Simulation summary

When a Ga atom (in C4H10Ga; bonded to 2 C, and to 2 O of the surface) of the adsorbed product of the step GaEt3 → GaEt2* + Et* on clean m-HfO2(-111) (coverage 0.76 per nm²) is calculated with r2SCAN on r2SCAN+rVV10 geometries (remark: the product may have lower forms), the ground-state Bader charge of Ga is 1.44 e, the QTAIM charge of Ga in the presence of the core hole, including the hole's charge is 1.74 e and the Bader electron gain ΔN of the adsorbate in response to core ionization (overestimates the transferred charge) is 0.25.
When a C atom (in C4H10AlO; bonded to 3 H and C; one of 2 alike) of the adsorbed product of the step O-H* + AlMe2(OiPr) → O-AlMe(OiPr)* + CH4 on hydroxylated (010) surface of β-Ga2O3 with OH densities of 5.8 nm⁻² (terminal) and 5.8 nm⁻² (bridging) (coverage 0.73 per nm²) is calculated with r2SCAN ΔSCF on r2SCAN+rVV10 geometries (remark: its lab check passed, but had no case like this; the product may have lower forms), the C 1s core-level binding energy (CLBE, from the surface's pre-adsorption vacuum level, aligned to one measured peak) is 289.71 eV.
When the Co_Cu-B_i pair in copper in Fm-3m (108-site supercell) is calculated with r²SCAN, the d(Co–B) in the lowest-energy structure found is 1.83 angstrom.
When a vacant Si site near the boundary between Al2O3 and a Si(001) substrate (0.2 Å into the Si from interface 1, the upper (001) face of Si against Al2O3, at a site bonded to 2 O + 2 Si) is calculated with HSE06 (remark: one site in one model; one charge is only metastable; includes a wider rearrangement of the stack; the carrier is trapped on other atoms nearby; its rebonding leaves an atom further out short of a bond; this method missed its lab check; includes rebonding), the configuration coordinate displacement ΔQ for the 0/-2 transition is 14.8 amu^½ Å.
When the band of the Mo-F stretch of F bonded to Mo (mixed with the Al-O stretch of OH bonded to two Al; the lower in wavenumber of 2 such; one mode per cell) at the reacting site before the step O-H* + O-MoF5* → (O)2MoF4* + HF (earlier: MoF6 binds at O-H and loses F as HF) on hydroxylated (0001) surface of α-Al2O3 at a bridging OH coverage of 15.3 nm⁻² (1.4 nm² cell) is calculated with r2SCAN+rVV10, the average length of the stretching bonds is 1.892 angstrom and the Cartesian spring constant between the bonded atoms along the internuclear axis is 17.8 eV/Å².
We ran r2SCAN ΔSCF on r2SCAN+rVV10 geometries on a C atom (in C6H14N; bonded to 3 H and C; one of 4 alike) of the adsorbed product of the step SiH3(NiPr2) → SiH3* + NiPr2* on bare rutile TiO2(110) (coverage 0.87 per nm²) (remark: its lab check passed, but had no case like this; the product may have lower forms) and found that its C 1s core-level binding energy (CLBE, from the surface's pre-adsorption vacuum level, aligned to one measured peak) is 289.94 eV.
We ran PBEsol ΔSCF on r2SCAN+rVV10 geometries on an O atom (in a molecule with no bond to the surface; bonded to C and Pd; one of 4 alike) of intact adsorbed Pd(acac)2 on α-cristobalite SiO2(101) slab with single (Q3) silanols at a coverage of 4.9 nm⁻² (coverage 0.61 per nm²) (remark: not checked against measurements) and found that its core-level O 1s binding-energy shift (relative to O bonded to C and Pd in gaseous Pd(acac)2) is 0.72 eV.
When the complex formed by a Mg atom occupying a Zr lattice site and an Y atom occupying a Zr lattice site (Mg_Zr–Y_Zr) in monoclinic zirconium dioxide (charge 0, spin 1/2, about C1 symmetry, nucleus: Zr with 7 O at 2.06 to 2.32 Å, 2.32 Å from the atom with the most spin) is calculated with PBEsol on HSE06 geometries (remark: the isotropic part is numerically unsure by about 3 MHz; the isotropic part lacks core polarization), the isotropic ⁹¹Zr HFCC is 3.88 MHz.
When a single C atom adsorbed on Rh(110) is calculated with transition-state theory on r2SCAN+rVV10 with PBEsol's prefactor (remark: this method missed its lab check on barriers; the slab's magnetism may be an artefact), the adatom hop rate per path along the second-easiest diffusion direction at 25 °C is 0.014 s⁻¹, the adatom hop rate per path along the second-easiest diffusion direction at 100 °C is 13 s⁻¹, the adatom hop rate per path along the second-easiest diffusion direction at 250 °C is 33000 s⁻¹ and the adatom hop rate per path along the second-easiest diffusion direction at 400 °C is 2.6e+06 s⁻¹.
When Ta(CH3OH)(CH3O)4(NH2)* → Ta(CH3O)4(NH2)* + CH3OH* on the N-terminated ε-TaN(10-11) surface is calculated with RPBE//rev-vdW-DF2 (remark: this method puts whole depositions too far uphill; a bond is so stretched that an adsorbate may be little more than its pieces), the reaction energy relative to isolated adsorbed species, without coadsorbate interactions is -0.99 eV.
We ran DD-PBE0 on hydrogen interstitial (H_i) in amorphous InGaZnO4 (168-atom sample no. 1, Fermi level at the conduction band minimum, against ½H2) (remark: a learned potential made the glass; the activation energy is too high, to judge by measurements) and found that its formation plus migration energy for long-range diffusion, from the lowest-energy site, charge state +1 is 0.70 eV.
When zinc-doped AlP (F-43m) with a dopant concentration of 3.8×10²⁰ atoms/cm³ (1.56% of the aluminum replaced) (periodic array of neutral dopants, at the undoped r2SCAN lattice, no spin-orbit coupling) is calculated with LAK on r2SCAN geometries (remark: not checked against measurements), the Fermi level position below the valence band maximum of the undoped host at the same hole concentration with a jellium background is 0.080 eV.